First-principles data

one-shot HSE06 on r²SCAN+rVV10 orbitals and geometries gives an isolated slab with 5 metal-atom layers built from bulk P42/nmc HfO₂ in the (101) orientation (1 adsorbed H₂O per face per 45 Å² surface unit cell, indices based on a 3.6 × 3.6 × 5.2 Å unit cell) (remark: not checked against measurements) an energy above the monoclinic bulk (space group P21/c), with H₂O referenced to the free molecule at 0 K of 324.7 meV per cation and a bulk energy difference ΔE, parent phase minus monoclinic (P21/c) phase of 155.5 meV per cation.
one-shot HSE06 on r²SCAN+rVV10 orbitals and geometries predicts that an isolated slab with 8 metal-atom layers built from bulk P42/nmc Hf₀.₅Zr₀.₅O₂ in the (100) orientation (cations ordered in alternating Hf and Zr planes, 3 H₂O added to each face of the 37 Å² surface cell, Miller indices for a 3.6 × 3.6 × 5.2 Å cell) (remark: not checked against measurements; it may have no barrier to the lower form; only metastable) has an energy above the monoclinic bulk (space group P21/c), with H₂O referenced to the free molecule at 0 K of 72.8 meV per cation.
PBEsol on r²SCAN+rVV10 geometries gives an isolated slab with 8 metal-atom layers built from bulk P42/nmc ZrO₂ in the (112) orientation (3 adsorbed H₂O per face per 37 Å² surface unit cell, indices based on a 3.6 × 3.6 × 5.2 Å unit cell) (remark: not checked against measurements; it may have no barrier to the lower form; only metastable) an energy above the monoclinic bulk (space group P21/c), with H₂O referenced to the free molecule at 0 K of -1.1 meV per cation.